* GeSe2 in non-crystalline form, reaction Ge-Se + HCl → Ge-Cl + H-Se of one molecule with one Ge-Se bond, at a representative 2.36 Å Ge–Se bond, attacked Ge coordinated by 4 Se, leaving Se by 2 Ge, Ge–Se–Ge angle 102°, before adsorption of the molecule: r²SCAN+rVV10 (remark: a learned potential made the glass) Bader effective charge of the Ge being attacked 0.96 e, q_Bader(leaving Se) -0.49 e